| formula | symmetry | system | theory | result |
|---|---|---|---|---|
| Rb5Cl4I | P4/mmm | on the lattice of Cs5Cl4I | DFT-PBE | average distance from each atom to its closest neighbor 3.522 Å; first-shell ⟨d⟩ at the Rb site 3.666 Å |
| Ge3Hf3N8 | #174 | (0001) biaxial strain, ε_∥ = -3%, ε_⊥ = 0 | DFT-r2SCAN | average distance from each atom to its closest neighbor 1.877 Å; shortest Ge nearest-neighbour distance 1.812 Å; maximum distance from Ge to its first-shell neighbors 1.894 Å |
| β-SnSe | - | (010) biaxial strain, ε_∥ = +1.5%, ε_⊥ = 0 | rev-vdW-DF2 | average distance from each atom to its closest neighbor 2.732 Å; shortest Sn nearest-neighbour distance 2.732 Å; maximum distance from Sn to its first-shell neighbors 3.068 Å |
| AuCuSnSb | P3m1 | on the lattice of AuCuSnBi | DFT-PBE | average distance from each atom to its closest neighbor 2.765 Å; average Sb-site bond length (6 nearest neighbors) 2.899 Å |
| BaSrTi2O6 | R3m | +2% biaxial strain in the (0001) plane, other dimensions held | DFT-PBEsol | average distance from each atom to its closest neighbor 2.051 Å; shortest Ti nearest-neighbour distance 1.883 Å; maximum distance from Ti to its first-shell neighbors 2.132 Å |
| GaAl3As4 | #6 | [001]–[100] shear strain: +0.75% | DFT-PBE | average distance from each atom to its closest neighbor 2.479 Å; shortest As nearest-neighbour distance 2.477 Å; maximum distance from As to its first-shell neighbors 2.498 Å |
| Pt2PdSi | #11 | lattice parameters set to Pt2GeSi values | DFT-PBEsol | average distance from each atom to its closest neighbor 2.449 Å; average Pd-site bond length (8 nearest neighbors) 2.712 Å |
| Al2NCl | - | 2D sheet, +3% in-plane biaxial strain | DFT-PBE | average distance from each atom to its closest neighbor 1.969 Å; thickness between the outermost atoms 5.435 Å; shortest N nearest-neighbour distance 1.836 Å; maximum distance from N to its first-shell neighbors 1.864 Å |
| WMoSe4 | - | sheet, on the lattice of WMoS4 | DFT-PBEsol | average distance from each atom to its closest neighbor 2.497 Å; thickness between the outermost atoms 3.437 Å; average Se-site bond length (3 nearest neighbors) 2.499 Å |
| VW | #65 | (001) biaxial strain, ε_∥ = -4.5%, ε_⊥ = 0 | DFT-PBE | average distance from each atom to its closest neighbor 2.589 Å; shortest W nearest-neighbour distance 2.589 Å; maximum distance from W to its first-shell neighbors 2.607 Å |
| MoRu2Co | #123 | lattice parameters set to NbRu2Co values | DFT-PBE | average distance from each atom to its closest neighbor 2.696 Å; average Mo-site bond length (12 nearest neighbors) 2.697 Å |
| Y3GaN4 | R-3m | on the lattice of Y3ScN4 | DFT-r2SCAN | average distance from each atom to its closest neighbor 2.384 Å; average Ga-site bond length (6 nearest neighbors) 2.299 Å |
| LiBeAs | P4/nmm | +2.25% biaxial strain in the (110) plane, other dimensions held | DFT-PBE | average distance from each atom to its closest neighbor 2.484 Å; shortest Li nearest-neighbour distance 2.746 Å; maximum distance from Li to its first-shell neighbors 2.902 Å |
| Li6Hf2O7 | #15 | (001) biaxial strain, ε_∥ = +3%, ε_⊥ = 0 | DFT-PBE | average distance from each atom to its closest neighbor 2.046 Å; shortest Li nearest-neighbour distance 1.989 Å; maximum distance from Li to its first-shell neighbors 2.360 Å |
| TaWN2 | #156 | lattice parameters set to MoWN2 values | DFT-PBE | average distance from each atom to its closest neighbor 2.180 Å; average Ta-site bond length (6 nearest neighbors) 2.200 Å |
| Cr2MnB2 | #127 | lattice parameters set to W2MnB2 values | DFT-PBEsol | average distance from each atom to its closest neighbor 2.127 Å; average Cr-site bond length (6 nearest neighbors) 2.320 Å |